Simulation summary

- free-standing (010) slab of polar orthorhombic (Pca21) HfO₂ with 2 cation layers, polar axis c, in-plane lattice relaxed, with areas as cut, bare: r²SCAN+rVV10 (remark: not checked against measurements; the film left that phase as it relaxed, and what it became depends on the search) interlayer separation Δz between cation planes 1 and 2 (plane 1 at the surface, two-face average) 2.388 Å